hexagonal InScO3 (space group #194), -1% equibiaxial strain in (0001) | DFT (PBEsol) | out-of-plane strain ε⊥ for the (0001) orientation: 0.728 %
trigonal In2AlAs2Sb (space group #156), -1.6% equibiaxial strain in (0001) | DFT (PBEsol) | out-of-plane strain ε⊥ for the (0001) orientation: 1.012 %
Pt3NiAl4 (space group R3), +1% biaxial strain in the (0001) plane | DFT (PBEsol) | out-of-plane strain ε⊥ for the (0001) orientation: -0.904 %
trigonal Sr3GeS (space group #156), +2% equibiaxial strain in (0001) | DFT (PBEsol) | out-of-plane strain ε⊥ for the (0001) orientation: 0.388 %
trigonal PdMnSbBi (space group #156), -1.5% equibiaxial strain in (0001) | DFT (PBEsol) | out-of-plane strain ε⊥ for the (0001) orientation: 1.738 %
rhombohedral ordered In0.75Al0.25As (space group #160), -0.75% equibiaxial strain in (0001) | DFT (PBE) | out-of-plane strain ε⊥ for the (0001) orientation: 0.446 %
rhombohedral ordered NiGe0.25Si0.75 (space group #146), -0.5% equibiaxial strain in (0001) | DFT (PBEsol) | out-of-plane strain ε⊥ for the (0001) orientation: 0.550 %
trigonal ordered Mg0.25Cd0.25Zn0.5O (space group #156), +1.5% equibiaxial strain in (0001) | r2SCAN meta-GGA | out-of-plane strain ε⊥ for the (0001) orientation: -1.486 %
trigonal HfSn3S2Se6 (space group #156), +1.6% equibiaxial strain in (0001) | PBE+D3(BJ) | out-of-plane strain ε⊥ for the (0001) orientation: -1.404 %
rhombohedral ZrTi3MoN5 (space group #160), -2.4% equibiaxial strain in (0001) | DFT (PBEsol) | out-of-plane strain ε⊥ for the (0001) orientation: 2.144 %
wurtzite BP (space group #186), -0.5% equibiaxial strain in (0001) | r2SCAN meta-GGA | out-of-plane strain ε⊥ for the (0001) orientation: 0.042 %
EuPbS2 (space group R-3m), -3% biaxial strain in the (0001) plane | DFT (PBE) | out-of-plane strain ε⊥ for the (0001) orientation: 2.853 %